First-principles data

scalar-relativistic ωB97M-V gives the S + Mn system (two neutral atoms in free space) (state: lowest found, energy reference: free atoms) (remark: not checked against measurements) an interatomic potential energy U(r) at r = 1.1 Å of 39.30 eV, an interatomic potential energy U(r) at r = 1.2 Å of 24.70 eV, an interatomic potential energy U(r) at r = 1.3 Å of 15.09 eV, an interatomic potential energy U(r) at r = 1.4 Å of 8.598 eV, an interatomic potential energy U(r) at r = 1.5 Å of 4.218 eV and an interatomic potential energy U(r) at r = 1.6 Å of 1.236 eV. scalar-relativistic LDA gives the Lu + Tl system (two neutral atoms in free space) (state: lowest found, energy reference: free atoms) (remark: not checked against measurements; lacks spin-orbit coupling, which matters here) an interatomic potential energy U(r) at r = 1.2 Å of 129.6 eV, an interatomic potential energy U(r) at r = 1.3 Å of 85.34 eV, an interatomic potential energy U(r) at r = 1.4 Å of 56.71 eV, an interatomic potential energy U(r) at r = 1.5 Å of 37.68 eV, an interatomic potential energy U(r) at r = 1.6 Å of 24.99 eV and an interatomic potential energy U(r) at r = 1.8 Å of 10.58 eV. scalar-relativistic r2SCAN gives the Ar + Pb system (two neutral atoms in free space) (state: lowest found, energy reference: free atoms) (remark: not checked against measurements) an interatomic potential energy U(r) at r = 0.7 Å of 712.7 eV, an interatomic potential energy U(r) at r = 0.8 Å of 435.4 eV and an interatomic potential energy U(r) at r = 0.9 Å of 276.7 eV. scalar-relativistic ωB97M-V predicts that the Sc + Re system (two neutral atoms in free space) (state: lowest found, energy reference: free atoms) (remark: not checked against measurements; lacks spin-orbit coupling, which matters here) has an interatomic potential energy U(r) at r = 1 Å of 131.8 eV, an interatomic potential energy U(r) at r = 1.1 Å of 80.05 eV, an interatomic potential energy U(r) at r = 1.2 Å of 48.34 eV, an interatomic potential energy U(r) at r = 1.3 Å of 28.52 eV, an interatomic potential energy U(r) at r = 1.4 Å of 16.26 eV and an interatomic potential energy U(r) at r = 1.5 Å of 8.954 eV.